Task: estimate the optB88-vdW//r²SCAN+rVV10 result for (benzene)(1,3-cyclohexadiene)ruthenium adsorbed on a full inhibitor layer of (dimethylamino)trimethylsilane (bound by SiMe3(NMe2) + H* → SiC3H9* + C2H7N; 2.8 per nm²), less one molecule per cell, on amorphous SiO2 surface with an OH density of 4.1 nm⁻² (1.45 nm² cell) (remark: not checked against measurements; one patch of a glass that a learned potential made; the slab has a lower form).
Answer: molecular adsorption energy, E(surface + molecule) − E(surface) − E(molecule) -0.91 eV

Q: What does ωB97M-V//r²SCAN+rVV10 give for (cyclopentadienyl)trimethoxohafnium adsorbed on a full inhibitor layer of acetic acid (bound by AcOH + NH2* → C2H3O2* + NH3; 4.3 per nm²), less one molecule per cell, on a-Si3N4 surface bearing 4.3 NH2 groups and 4.3 NH groups per nm² (1.16 nm² cell) (remark: not checked against measurements; one patch of a glass that a learned potential made; the slab has a lower form)?
A: The molecular adsorption energy, E(surface + molecule) − E(surface) − E(molecule) is -1.14 eV.

Task: estimate the rev-vdW-DF2//r²SCAN+rVV10 result for methoxo(methyl)bis(methylcyclopentadienyl)hafnium adsorbed on a full inhibitor layer of acetic acid (bound by AcOH + OH* → C2H3O2* + H2O; 6.7 per nm²), less one molecule per cell, on amorphous HfO2 with 6.7 OH per nm² (1.19 nm² cell) (remark: not checked against measurements; one patch of a glass that a learned potential made).
Answer: molecular adsorption energy, E(surface + molecule) − E(surface) − E(molecule) -0.69 eV

Task: estimate the optB88-vdW//r²SCAN+rVV10 result for RuO4 adsorbed on a full inhibitor layer of butanoic acid (bound by nPrCOOH → C4H7O2* + ½ H2; 6.1 per nm²), less one molecule per cell, on Cu (111), bare (1.48 nm² cell) (remark: not checked against measurements; it binds more strongly between the inhibitors; the adsorbed precursor is ionized, so this holds only at about one per cell).
Answer: molecular adsorption energy, E(surface + molecule) − E(surface) − E(molecule) -0.85 eV